Calculated properties

| Compound | Symmetry | Functional | RI (long-wavelength limit) | ε_∞ | Index of refraction at 589 nm | Birefringence in the long-wavelength limit | Optical birefringence at 589 nm | Constringence | experiment |
|---|---|---|---|---|---|---|---|---|---|
| Al2O3 | No. 15 | r2SCAN shifted to the HSE06 gap | 1.58 | 2.49 | 1.59 | 0.026 | 0.026 | 76 | Al2O3 (phase not stated): size of the birefringence 0.008; Al2O3 (sapphire, R-3c): refractive index 1.76 (visible), electronic permittivity 3.071 (single crystal, extrapolated from visible refractive index, refractive index dispersion) |